Compound; Symmetry; Method; Remark; Bulk over shear modulus; Longitudinal sound speed [km/s]; Transverse sound speed [km/s]; Mean sound speed [km/s]; Debye temperature [K]; Minimum lattice thermal conductivity [W/(m K)]
monoclinic Ca-Mg-Cu compound Ca4Mg3Cu2; C2/m; r²SCAN; metallic, and in good metals electrons carry most of the heat; 1.93; 4.53; 2.51; 2.79; 274; 0.57
TiPdAuAl; F-43m; r²SCAN; metallic, and in good metals electrons carry most of the heat; 6.31; 4.47; 1.62; 1.84; 218; 0.68